crystal, symmetry, system, theory, remark, result
Nb7 Ta4, No. 2, 12 GPa, r2SCAN, -, calculated band gap 0.0 eV
Xe (xenon), No. 225, 4 GPa, HSE06+D3, -, elastic stiffness coefficient c44 12.41 GPa; Poisson's ratio (Voigt–Reuss–Hill average) 0.323
As1 B1 Ga4 N4, No. 160, -, r2SCAN+rVV10, -, D_calc 5.567 g cm⁻³; mean nearest-neighbour (NN) spacing 1.899 angstrom; unit cell dimension a 3.008 angstrom; unit cell dimension c 48.03 angstrom; mean first-shell distance at the Ga site 1.904 angstrom
B2 O6 Pt1 Sr1, No. 148, -, HSE06, -, calculated lowest direct bandgap 4.269 eV; harmonic mean of the directional hole effective masses 2.173 m_e
Co1 In1, No. 12, -, r2SCAN, -, D_calc 8.440 g cm⁻³; mean nearest-neighbour (NN) spacing 2.566 angstrom; unit cell dimension a 12.96 angstrom; b 4.247 angstrom; unit cell dimension c 5.148 angstrom; β angle of the conventional unit cell 105.2 deg
Cr1 Ir2, No. 63, -, r2SCAN, -, unit cell dimension a 2.693 angstrom; b 13.91 angstrom; unit cell dimension c 4.251 angstrom; D_calc 18.20 g cm⁻³; mean nearest-neighbour (NN) spacing 2.628 angstrom
Br6 Sn1 Ti1, No. 225, -, SevenNet-0 (machine-learned potential), without LO-TO splitting, ω_max(Γ) 197 cm⁻¹
WAs2 (tungsten diarsenide), No. 36, -, PET-MAD-S 1.6 (machine-learned potential), without LO-TO splitting, ω_max(Γ) 288 cm⁻¹